Calculated properties

| Crystal | System | Method | Nearest-neighbour Ru–O distance, charge state +3 [Å] | off-centre displacement of the Ru atom at charge +3 [Å] | Nearest-neighbour Ru–O distance, charge state +2 [Å] | off-centre displacement of the Ru atom at charge +2 [Å] | Nearest-neighbour Ru–O distance, charge state +1 [Å] | off-centre displacement of the Ru atom at charge +1 [Å] |
|---|---|---|---|---|---|---|---|---|
| B-tantalum pentoxide | substitutional ruthenium impurity at the tantalum site (Ru<sub>Ta</sub>) | DFT-HSE06 | 1.69 | 0.13 | 1.73 | 0.10 | 1.72 | 0.10 |